r2SCAN meta-GGA gives Pd$_{4}$RhLa$_{2}$Sb$_{3}$ (P-4m2) an electronic density of states N(E$_{F}$) with SO coupling of 0.70 per eV per atom.